Calculated properties

rev-vdW-DF2//r2SCAN+rVV10 gives the reaction MoO2Cl2 → MoO2Cl* + Cl* at a full inhibitor layer of 1,3-diisopropylimidazol-2-ylidene (bound by IiPr → C9H15N2* + ½ H2; 1.7 per nm²), less one molecule per cell, on clean TiN(100) surface (1.78 nm² cell) (remark: not checked against measurements; its electronic state is in doubt) an ETS relative to the separated reactants of -3.52 eV, a barrier height measured from the adsorbed state of 0.87 eV, an inhibitor-induced shift in transition-state energy (inhibited minus uninhibited surface, each at its best site) of -0.27 eV and an E(adsorbed products) − E(separated reactants) of -3.79 eV.
rev-vdW-DF2//r2SCAN+rVV10 gives the reaction Hf(NMe2)4 → C8H23HfN4* + H* (by C-H scission; Hf(NMe2)4 = tetrakis(dimethylamido)hafnium) at a full inhibitor layer of butanethiol (bound by BuSH → C4H9S* + H*; 4.4 per nm²), less one molecule per cell, on bare NiSi(010), in the setting Pnma, whose b is the shortest axis (1.13 nm² cell) (remark: not checked against measurements; crowded by its periodic images; the inhibitors move aside, over an unknown barrier; the reference layer relaxed to a lower form; the slab has a lower form) a barrier height measured from the adsorbed state of 1.96 eV.